CaLaPd2As2 (#164) by RPA@r2SCAN (remark: doubtful: it includes the strain energy of another functional's geometry) → heat of formation -1.2 eV per atom
AcAgTeO6 (#149) by MACE-MPA-0 (machine-learned potential) → heat of formation -1.6 eV per atom
Y6CdIn5 (#65) by MACE-MPA-0 (machine-learned potential) → heat of formation -0.5 eV per atom
PtAu2InBi (P3m1) by MACE-MPA-0 (machine-learned potential) → heat of formation 0.0 eV per atom